HSE06 predicts that the Sr_Hf defect in monoclinic hafnium oxide (remark: the host may rearrange around Sr_Hf(+1)) has a spin magnetic moment in the +1 charge state of 1 Bohr magnetons.
HSE06 gives S on P's site next to a vacancy of P in zinc-blende GaP (F-43m) (remark: S_P–v_P(-1) can rearrange into a lower defect; the host may rearrange around S_P–v_P(-1); S_P–v_P(-2) can rearrange into a lower defect; S_P–v_P can rearrange into a lower defect) a (1-/2-) CTL above the VBM of 2.09 eV and a (1-/2-) CTL below the CBM of 0.15 eV.